DFT results

formula; space group; system; theory; largest shift of a host atom [Å]
Si; P-3m1; neutral Cu interstitial, 36-atom cell; PBE; 0.033